Simulation summary

Crystal; Symmetry; System; Functional; Remark; Result
I/RuAl(110) with 8.0 I atoms nm⁻² adsorbed on the originally clean surface; -; in-plane supercell area: 1.00 nm2; r2SCAN+rVV10; r2SCAN+rVV10's magnetism here may be an artefact; "mean Bader charge (added I bonded to 1 Al and 2 Ru) -0.38 e; mean I-Ru bond length (added I bonded to 1 Al and 2 Ru) 2.736 Å; mean I-Al bond length (added I bonded to 1 Al and 2 Ru) 2.696 Å"
bare Co(0001); -; "F atom (in F5Mo; bonded to Mo) of the adsorbed product of the step MoF6 → MoF5* + F*, coverage 1.19 per nm²"; RPBE ΔSCF on r2SCAN+rVV10 geometries; "its lab check passed, but had no case like this; the product may have lower forms"; F 1s binding energy (referenced to the Fermi level, calibrated to one measured line) 683.30 eV
gaseous GeH4; -; name: germane; r2SCAN-D4//ωB97X-D3(BJ); not checked against measurements; ionization energy (adiabatic, cation rearranged) 10.25 eV
gas-phase reaction AlHMe2 + NH3 → AlHMe(NH2) + CH4; -; -; ωB97M-V//PBE0-D3(BJ); "not checked against measurements; the barrier from the reactants' complex may be much higher"; "apparent enthalpy barrier of the single step at 298 K, relative to infinitely separated reactants 17.6 kJ/mol; one-step Gibbs free energy barrier at 298 K and 1 bar relative to the separated reactants 63 kJ/mol; one-step Gibbs free energy barrier at 500 K and 1 bar relative to the separated reactants 93 kJ/mol; one-step Gibbs free energy barrier at 700 K and 1 bar relative to the separated reactants 122 kJ/mol"
aqueous half-reaction [Ru(C2H3O2)(H2O)5]²⁺ + e⁻ ⇌ [Ru(C2H3O2)(H2O)5]⁺; -; ligand, in any protonation state: acetate; r2SCAN-D4/SMD//B3LYP-D4 with no outer waters and a literature proton hydration energy; "the same calculation in ωB97M-V/SMD missed its lab check; the method's mean absolute error on like measurements is 0.26 V"; E° vs SHE -0.01 V
a 6-atom Au cluster on bare TiN(100); -; lowest form found, unreacted with the surface; r2SCAN+rVV10; "this method missed its lab check; a larger cell may hold a lower, longer shape"; "formation energy per atom relative to the bulk metal 0.72 eV; E_b/n relative to isolated gas-phase atoms (positive = bound) 3.10 eV; energy required to break up into separate 4- and 2-atom clusters on the surface 0.54 eV; energy required to break up into separate 3- and 3-atom clusters on the surface 0.87 eV"
gas-phase reaction ZnH(NEt2) → ZnH(NHEt) + C2H4; -; -; PBE0-D3(BJ); not checked against measurements; "reaction enthalpy at 298 K 95.6 kJ/mol; entropy change of the reaction at 298 K and 1 bar 170 J/(mol K)"
elementary step Al(CH3)* + * → Al* + CH3* on RhAl(110) (Al/Rh termination); -; -; RPBE//rev-vdW-DF2; -; energy barrier for the surface reaction from the adsorbed initial state 1.79 eV
a Ga dangling bond (backed by three As) near the interface of HfO2 on GaAs(110); -; 1.0 Å into the GaAs from interface 1, the upper (110) face of GaAs against HfO2, total charge 0, reaction: Ga• + H2 → Ga-H + H; r2SCAN meta-GGA; "one path at one site in one model; the H2 is bound to the site; the released atom ends up bonded, not free; not checked against measurements"; "E_IS relative to neutral DB + H2(g) 0.32 eV; E_TS relative to neutral DB + H2(g) 1.04 eV; asymptotic reaction energy (separated reactants to separated products) 1.52 eV"
SiBr3Cl on Si-terminated Mo3Si(110); -; -; detailed balance with unit sticking on rev-vdW-DF2; this method missed its lab check on binding energies; "log10 of the desorption rate constant in s⁻¹ at 200 °C 10.8; log10 of the desorption rate constant in s⁻¹ at 300 °C 11.8; log10 of the desorption rate constant in s⁻¹ at 400 °C 12.4"
HfZrO4; Pc; interstitial N, polar orthorhombic phase, Hf and Zr in alternate (001) planes, charge 0, at a 3-fold site of O, C1 symmetry; RPBE at r2SCAN's lattice; -; length of the defect's N-O bond 1.358 Å
4H-SiC; P63mc; interstitial B, 4H polytype, charge +3, no free-carrier scattering, 1e20 defects/cm³, 300 K, relaxation-time approximation; r2SCAN + T-matrix and Boltzmann transport; "this method missed its lab check on dopants that give free carriers; the defect's scattering is probably a little low"; "frequency below which phonons contribute 50% of κ_L 4.0 THz; mean free path below which phonons carry 50% of the heat 1100 nm"
NbIr; Pmma, no. 51; r2SCAN-relaxed structure, b < c < a; r2SCAN + Boltzmann transport with a constant mean free path; this method missed its lab check; "ordinary R_H (B ∥ a, B → 0, 295 K) 0.064 ×10⁻¹⁰ m³/C; ordinary low-field Hall coefficient R_H for B ∥ b at 295 K (negative for electrons) 1.45 ×10⁻¹⁰ m³/C; ordinary Hall resistivity per unit field ρ_H/B at 295 K for weak B along c (negative for electron-like conduction) 0.972 ×10⁻¹⁰ m³/C; 295 K ordinary Hall coeff. (low field, avg. over directions, − for electrons, + for holes) 0.828 ×10⁻¹⁰ m³/C"
amorphous InGaZnO4 with 6.9 OH per nm²; -; "reaction O-H* + O-AlMeCl* → (O)2AlCl* + CH4 (later ligand exchange; following O-H* + AlMe2Cl → O-AlMeCl* + CH4; the grafted Al is bonded to one O and one OH of the surface), 1.16 nm² cell"; transition-state theory on rev-vdW-DF2//r2SCAN+rVV10; "r2SCAN+rVV10 missed its lab check on barriers; one patch of a glass that a learned potential made"; "base-10 logarithm of the barrier-crossing rate constant in s⁻¹ at 100 °C -2.1; base-10 logarithm of the barrier-crossing rate constant in s⁻¹ at 200 °C 1.2; base-10 logarithm of the barrier-crossing rate constant in s⁻¹ at 300 °C 3.4; base-10 logarithm of the barrier-crossing rate constant in s⁻¹ at 400 °C 4.9"
Ru(0001)-(1×1)-H with H in fcc sites; -; reaction aniline → C6H6N* + H* (by C-H scission), supercell area 1.01 nm², p_gas = 10 Pa; transition-state theory on optB88-vdW//r2SCAN+rVV10; "r2SCAN+rVV10 missed its lab check on sticking probabilities; with estimated vibrations"; log10(k/s⁻¹) from the adsorbed state at 250 °C -8.3
(0001)-oriented β-Si3N4 with 6.0 NH2 and 6.0 NH surface species per nm²; -; "band of the N-C stretch of CH3 bonded to N (mixed with the skeletal bend at N bonded to two C and Hf; the highest in wavenumber of 3 such; one mode per cell) at the reacting site after the step N-H* + Hf(NEtMe)4 → N-Hf(NEtMe)3* + HNEtMe, slab model with a cell area of 1.5 nm²"; r2SCAN+rVV10; "such values missed their lab check in r2SCAN+rVV10; the product may have lower forms"; ω_harm 1131 1/cm
dissociation of adsorbed MoI3 into adsorbed MoI2 and I on Mo(110); -; -; rev-vdW-DF2; the barrier may be too low, as DFT didn't follow the whole path; "Mo-I separation at the saddle point for the dissociating bond 3.53 Å; magnitude of the imaginary frequency at the transition state in the rigid-slab approximation 51 1/cm; net Bader charge of the adsorbate at the transition state -1.10 e; E_ZPE(TS) − E_ZPE(IS) -0.01 eV"
c-HfO2 (110) slab in vacuum (Fm-3m, 8 cation layers); -; H2O coverage of 3 per 36 Å² on each side; r2SCAN on r2SCAN+rVV10 geometries; not checked against measurements; E(parent bulk) − E(monoclinic P21/c bulk) 233.2 meV per cation
a rearranged form of amorphous Ta2O5 with OH, after adsorbing 6.3 HF per nm²; -; 1.27 nm² cell; r2SCAN+rVV10; "a rebuilt layer, which a real surface needn't reach; from a provisional projection; one patch of a glass that a learned potential made"; "baseline mean ICOHP per surviving Ta–O back bond, prior to modification, surface Ta that goes on to bond 1 added F -6.74 eV; post-modification mean ICOHP of surviving back bonds to O at surface Ta bonded to 1 added F -6.32 eV"
Pbca-phase ZrO2:Mo (Mo on 6.25% of cation sites) with compensating cation vacancies on 3.12% of cation sites; -; fully relaxed, single Zr29Mo2O64 SQS; DFT-LDA; not checked against measurements; theoretical band gap (counting any defect levels) 2.08 eV
amorphous In-Ga-Zn oxide (In:Ga:Zn = 2:1:2); -; In atom (bonded to 6 O at 2.07 to 2.44 Å), defect-free, quenched sample 1; HSE06 on r2SCAN geometries; "such values missed their lab check, which had only other elements; a learned potential made the glass"; C_Q(¹¹⁵In) -247 MHz
gas-phase reaction P(nPr)3 → P(nPr)2 + nPr; -; -; a collision-limit estimate on ωB97M(2)//PBE0-D3(BJ); not checked against measurements; "upper limit of log10 k∞ (k∞ in s⁻¹) at 200 °C -12.9; upper limit of log10 k∞ (k∞ in s⁻¹) at 300 °C -7.0; upper limit of log10 k∞ (k∞ in s⁻¹) at 400 °C -2.9"
gas-phase dissociative ionization e⁻ + Si(OMe)3(OAc) → Si(OMe)3⁺ + OAc + 2 e⁻; -; -; B2GP-PLYP-D3(BJ)//ωB97X-D3(BJ); not checked against measurements; thermochemical threshold at 0 K 11.36 eV
LaPt2B; P6222; r2SCAN structure; PBEsol + Boltzmann transport with a constant relaxation time; "the same calculation in r2SCAN missed its lab check on Hall coefficients for a constant mean free path; a component's sign depends on the scattering that is assumed"; "ordinary R_H (B ∥ a, B → 0, 295 K) -3.95 ×10⁻¹⁰ m³/C; ordinary Hall resistivity per unit field ρ_H/B at 295 K for weak B along c (negative for electron-like conduction) -23.2 ×10⁻¹⁰ m³/C; 295 K ordinary Hall coeff. (low field, avg. over directions, − for electrons, + for holes) -10.4 ×10⁻¹⁰ m³/C"